PBEsol run on intermetallic Y₃CuZn₂ (space group #123) finished: B0 = 70 GPa
BEEF-vdW run on Mo2RhNi (space group Pmmm) finished: atomic volume = 14 Å³ per atom
PBEsol run on ordered Cd₀.₇₅Hg₀.₂₅SbAs₀.₂₅P₀.₇₅ (space group #8) finished: ΔHf = 0.1 eV per atom
PBEsol run on BeCuAgSnTe₄ (space group #82) finished: ΔHf = -0.1 eV per atom
LDA run on ordered ZrTe₂Se₀.₅S₀.₅ (space group #6) finished: density of states within about 0.4 eV of the Fermi energy = 0.211 states/eV per atom
AM05 run on intermetallic MgLaScIn (space group #216) finished: atomic volume = 26 Å³ per atom
MACE-MPA-0 (machine-learned potential) run on CsScO₂ (cesium scandium oxide) (space group #194) finished: GH = 49.55 GPa, VRH-averaged elastic modulus E = 126.0 GPa, single-crystal elastic constant C11 = 202.4 GPa, single-crystal elastic constant C12 = 66.80 GPa, single-crystal elastic constant C13 = 35.61 GPa, single-crystal elastic constant C33 = 159.6 GPa
rVV10 run on TaPtSe₃Te (space group #8), -1.2% (100) biaxial strain (remark: doubtful: the average over energy may be far from the value at the Fermi level itself, and can even change the other way) finished: density of states within about 0.2 eV of the Fermi energy = 0.588 states/eV per atom